Calculated properties

thermal ALD of RuAl on Al-terminated RuAl(100) from Ru3(CO)12, then Al(CH3)3, then H2, doses: 10 Pa for 2 s then 100 Pa for 10 s then 100 Pa for 10 s, with 5 s purges
functional: a mean-field microkinetic model on optB88-vdW//rev-vdW-DF2 (worse than guessing on published processes)
remark: this model missed its lab check; growth from the precursor alone may be false; the model has no sink for the precursor's carbon, so any that stays limits growth; no growth of RuAl, with solid Al2O3 favoured; that may be false, as this functional puts deposition too far uphill
net areal density of Al atoms added per cycle at 300 °C: 0.00 atoms/nm²
net areal density of Ru atoms added per cycle at 300 °C: 0.00 atoms/nm²

thermal ALD of CoAl on Al/Co-terminated CoAl(110) from Co(CH2CHCH2)(CO)3, then Al(CH3)3, doses: 10 Pa for 2 s then 100 Pa for 10 s, with 5 s purges
functional: a mean-field microkinetic model on r²SCAN+rVV10//rev-vdW-DF2 (worse than guessing on published processes)
remark: this model missed its lab check; growth from the precursor alone may be false; the model has no sink for the precursor's carbon, so any that stays limits growth; the slab's lower magnetic state isn't used; no growth of CoAl, with solid C favoured; that may be false, as this functional puts deposition too far uphill
net areal density of Al atoms added per cycle at 200 °C: 0.12 atoms/nm²
net areal density of Co atoms added per cycle at 200 °C: 0.12 atoms/nm²

thermally activated (plasma-free) ALD of NiAl on NiAl(110) exposing both Al and Ni, exposures in the order Ni(PF3)4, Al(CH3)3, H2, doses: 10 Pa for 2 s then 100 Pa for 10 s then 100 Pa for 10 s, with 5 s purges
functional: a mean-field microkinetic model on r²SCAN+rVV10//rev-vdW-DF2 (worse than guessing on published processes)
remark: this model missed its lab check; no growth of NiAl, with solid C favoured; that may be false, as this functional puts deposition too far uphill; not yet steady
net areal density of Al atoms added per cycle at 200 °C: 0.070 atoms/nm²
net areal density of Ni atoms added per cycle at 200 °C: 0.00 atoms/nm²
net areal density of Al atoms added per cycle at 300 °C: 0.82 atoms/nm²
net areal density of Ni atoms added per cycle at 300 °C: 0.00 atoms/nm²

thermal ALD of CuAl2 on Al-terminated θ-CuAl2(001) from [Cu(iPr-amd)]2, then AlH3(N(CH3)3), doses: 10 Pa for 2 s then 100 Pa for 10 s, with 5 s purges, iPr-amd: N,N'-diisopropylacetamidinate
functional: a mean-field microkinetic model on optB88-vdW//rev-vdW-DF2 (worse than guessing on published processes)
remark: this model missed its lab check; the precursor already loosens a ligand as it lands; the model has no sink for the precursor's carbon, so any that stays limits growth; saturation is unsure, as dense layers rebuild the surface; no growth of CuAl2, with solid AlN favoured; that may be false, as this functional puts deposition too far uphill; the co-reactant alone keeps depositing its own metal; not yet steady; a gap in growth may be false, as a full layer can jam in the model
net areal density of Al atoms added per cycle at 300 °C: 0.00 atoms/nm²
net areal density of Cu atoms added per cycle at 300 °C: 0.0098 atoms/nm²
net areal density of Al atoms added per cycle at 400 °C: 0.00 atoms/nm²
net areal density of Cu atoms added per cycle at 400 °C: 0.12 atoms/nm²

thermal ALD of RhAl on Al/Rh-terminated RhAl(110) from RhCp(CO)2, then AlH(CH3)2, doses: 10 Pa for 2 s then 100 Pa for 10 s, with 5 s purges
functional: a mean-field microkinetic model on rev-vdW-DF2 (worse than guessing on published processes)
remark: this model missed its lab check; the model has no sink for the precursor's carbon, so any that stays limits growth; no growth of RhAl, with solid C favoured; that may be false, as this functional puts deposition too far uphill; not yet steady
net areal density of Al atoms added per cycle at 100 °C: 0.00 atoms/nm²
net areal density of Rh atoms added per cycle at 100 °C: 0.012 atoms/nm²
net areal density of Al atoms added per cycle at 200 °C: 0.013 atoms/nm²
net areal density of Rh atoms added per cycle at 200 °C: 0.0057 atoms/nm²

thermally activated (plasma-free) ALD of IrAl on IrAl(110) exposing both Al and Ir, exposures in the order Ir(CH2CHCH2)3, Al(CH3)3, H2, doses: 10 Pa for 2 s then 100 Pa for 10 s then 100 Pa for 10 s, with 5 s purges
functional: a mean-field microkinetic model on optB88-vdW//rev-vdW-DF2 (worse than guessing on published processes)
remark: this model missed its lab check; the model has no sink for the precursor's carbon, so any that stays limits growth; no growth of IrAl; that may be false, as this functional puts deposition too far uphill
net areal density of Al atoms added per cycle at 100 °C: 0.00 atoms/nm²
net areal density of Ir atoms added per cycle at 100 °C: 0.00 atoms/nm²

thermal ALD of Al3Ti on Al-terminated Al3Ti(110) from Ti(N(CH3)2)4, then Al(CH3CH(CH2)CH3)3, doses: 10 Pa for 2 s then 100 Pa for 10 s, with 5 s purges
functional: a mean-field microkinetic model on rev-vdW-DF2 (worse than guessing on published processes)
remark: this model missed its lab check; the model has no sink for the precursor's carbon, so any that stays limits growth; saturation is unsure, as dense layers rebuild the surface; the cycles deposit an excess of the co-reactant's metal, with solid AlN favoured; the co-reactant alone keeps depositing its own metal
net areal density of Al atoms added per cycle at 200 °C: 310 atoms/nm²
net areal density of Ti atoms added per cycle at 200 °C: 0.12 atoms/nm²
net areal density of Al atoms added per cycle at 300 °C: 7600 atoms/nm²
net areal density of Ti atoms added per cycle at 300 °C: 0.051 atoms/nm²
net areal density of Al atoms added per cycle at 400 °C: 30000 atoms/nm²
net areal density of Ti atoms added per cycle at 400 °C: 0.0077 atoms/nm²

thermal ALD, film: Al3Ta, starting surface: Al3Ta(110), Al-terminated, pulse sequence: TaF5, Al(C2H5)3, doses: 10 Pa for 2 s then 100 Pa for 10 s, with 5 s purges
functional: a mean-field microkinetic model on optB88-vdW//rev-vdW-DF2 (worse than guessing on published processes)
remark: this model missed its lab check; no growth of Al3Ta, with solid AlF3 favoured; that may be false, as this functional puts deposition too far uphill; the co-reactant alone keeps depositing its own metal; not yet steady; a gap in growth may be false, as a full layer can jam in the model
net areal density of Al atoms added per cycle at 200 °C: 0.0056 atoms/nm²
net areal density of Ta atoms added per cycle at 200 °C: 0.00 atoms/nm²

thermally activated (plasma-free) ALD of Al3Sc on Al3Sc(111) exposing both Al and Sc, exposures in the order ScCl3, Al(CH3)3, H2, doses: 10 Pa for 2 s then 100 Pa for 10 s then 100 Pa for 10 s, with 5 s purges
functional: a mean-field microkinetic model on RPBE//rev-vdW-DF2 (worse than guessing on published processes)
remark: this model missed its lab check; saturation is unsure, as dense layers rebuild the surface; no growth of Al3Sc, with solid C favoured; that may be false, as this functional puts deposition too far uphill
net areal density of Al atoms added per cycle at 200 °C: 0.00 atoms/nm²
net areal density of Sc atoms added per cycle at 200 °C: 0.00 atoms/nm²

thermal ALD of TiAl on Al-terminated γ-TiAl(110) from Ti(C6H6)2, then Al(N(CH3)2)3, then H2, doses: 10 Pa for 2 s then 100 Pa for 10 s then 100 Pa for 10 s, with 5 s purges
functional: a mean-field microkinetic model on rev-vdW-DF2 (worse than guessing on published processes)
remark: this model missed its lab check; the model has no sink for the precursor's carbon, so any that stays limits growth; saturation is unsure, as dense layers rebuild the surface; no growth of TiAl, with solid TiC favoured; that may be false, as this functional puts deposition too far uphill
net areal density of Al atoms added per cycle at 100 °C: 0.00 atoms/nm²
net areal density of Ti atoms added per cycle at 100 °C: 0.00 atoms/nm²
net areal density of Al atoms added per cycle at 200 °C: 0.00 atoms/nm²
net areal density of Ti atoms added per cycle at 200 °C: 0.00 atoms/nm²